Formula, Symmetry, Case, Method, Remark, Result
Cd2HgF6, Immm, +1% biaxial strain in the (100) plane, SevenNet-l3i5 (machine-learned potential), -, volume 14 Å³ per atom
ordered Hg₀.₂₅Mg₀.₇₅S, No. 6, P = 4.5 GPa, DFT (PBEsol), -, lattice constant a 6.390 Å; lattice constant b 3.989 Å; lattice constant c 6.817 Å; density 3.840 g/cm³; mean distance to the nearest neighbour 2.401 Å; mean distance from the Mg site to its 4 nearest neighbours 2.393 Å
FePd₄, No. 166, -, EAM (force field), -, shear modulus (Hill average) 53.41 GPa; Young's modulus (Hill average) 146.3 GPa; elastic constant C11 282.2 GPa; elastic constant C12 154.3 GPa; elastic constant C13 132.7 GPa; elastic constant C33 283.5 GPa
Cd3SeTe2, Imm2, +3.6% shear strain between [010] and [100], PBE+D3(BJ), -, theoretical smallest direct gap 0.565 eV
Fe₃Co₂Ni₇, No. 115, -, RPBE, -, net magnetic moment 1.3 μB per atom
ordered WTe₁.₅S₀.₅, -, two-dimensional crystal, HSE06@PBE, -, theoretical smallest direct gap 1.670 eV
ordered W₀.₅Mo₀.₅Te₂, -, two-dimensional crystal, HSE03, -, theoretical band gap 1.5 eV
double perovskite tricalcium tungstate, -, +1.6% (001) biaxial strain, DFT (PBE), -, "mean in-plane stress, positive in tension 3.725 GPa"
Ba₂FeAs₂, No. 72, -, DFT (PBE), -, formation energy -0.8 eV per atom
YLuAl₂O₆, No. 164, +1% (101̄0) biaxial strain, DFT (r2SCAN), -, mean electron effective mass 0.39 electron masses
ordered BaZr₀.₅Ti₀.₅O₃, No. 123, under uniaxial strain of +4.5% in the [001] direction, PET-OMat-S+D3(BJ) (machine-learned potential), -, volume 14 Å³ per atom
LiBiSn₂O₆, No. 123, -, SevenNet-0+D3(BJ) (machine-learned potential), without LO-TO splitting, highest zone-center phonon frequency 812 cm⁻¹
Ag₂CoAl, No. 225, -, DFT (PBEsol), doubtful, density of states within about 0.2 eV of the Fermi level 1.176 states/eV per atom; mean Fermi velocity 2.646 10⁵ m/s; spin polarisation near the Fermi level -69.06 %
ordered In₀.₅Ga₀.₅P₀.₅As₀.₅, No. 156, -, DFT (LDA), -, volume 23 Å³ per atom
HfSiC₂, No. 160, -, rev-vdW-DF2, -, theoretical smallest direct gap 1.274 eV
SrCaSn2O6, P4/mmm, -, DFT (PBE), -, volume 14 Å³ per atom
W2Mo2Se5Te3, P3m1, -, DFT (LDA), doubtful: the gap is so narrow that the bands may be crossed or inverted, theoretical smallest direct gap 0.586 eV
La₂WO₆, No. 121, -, DFT (PBE), -, theoretical smallest direct gap 4.177 eV
CaMgNCl, No. 119, -, mBJ, -, theoretical smallest direct gap 2.702 eV
ordered Sn₀.₂₅Si₀.₇₅, No. 156, under uniaxial strain of -0.8% in the [112̄0] direction, DFT (LDA), -, lowest optical phonon at the zone centre (negative if imaginary) 65.11 cm⁻¹
ZrRuCo₅Ge₆, No. 35, -1.5% (010) biaxial strain, DFT (PBEsol), -, longest distance from Zr to its first shell of neighbours 3.219 Å; strain normal to the (010) plane 1.148 %
ordered Sn₀.₅Si₀.₅O₂, No. 51, P = 3 GPa, DFT (PBE), -, theoretical smallest direct gap 2.345 eV
GaAl3O6, R32, -, PW91, doubtful: it includes the strain energy of another functional's geometry, formation energy -2.7 eV per atom
Sc2YGa3N6, Pm, -, MACE-MPA-0 (machine-learned potential), -, formation energy -0.9 eV per atom
ordered Hg₀.₅Zn₀.₅S, No. 156, -, MACE-MPA-0 (machine-learned potential), -, volume 23 Å³ per atom
CaPt5, P6/mmm, "+2% biaxial strain in the (11-20) plane, other dimensions held", DFT (PBEsol), -, theoretical band gap 0.0 eV
VNb3S4Se4, P-3m1, -1% biaxial strain in the (0001) plane, PBE+D3(BJ), doubtful, largest spin moment on one atom 0.574 μB
GeSi₆, No. 160, shear strain of +1.5% between the [112̄0] and [11̄00] directions, DFT (PBE), -, energy relative to the unstrained cell 0.944 meV/atom; shear stress 0.965 GPa
Pb₂TiRuO₆, No. 87, -, DFT (PBEsol), -, density of states within about 0.2 eV of the Fermi level 0.316 states/eV per atom; spin polarisation near the Fermi level -51.73 %; largest spin moment on one atom 1.310 μB
ScMg₂Se₃F, No. 187, -3% (0001) biaxial strain, WC, -, "energy relative to the unstrained cell 20.28 meV/atom; mean in-plane stress, positive in tension -6.191 GPa"
TaMo₃As₄, No. 187, -, DFT (PBEsol), -, density of states within about 0.4 eV of the Fermi level 0.443 states/eV per atom
Mn6FeNi, Pm-3, -, DFT (PBE), "doubtful: the average over energy may be far from the value at the Fermi level itself, and can even change the other way", density of states within about 0.2 eV of the Fermi level 1.425 states/eV per atom